Simulation summary

Task: estimate the r²SCAN+rVV10 result for Li₂BiSbSe₄ (R-3m).
Answer: D_calc 5.86 g/cm³, decomposition energy (negative if stable) 6 meV/atom and atomization energy per atom 3.18 eV/atom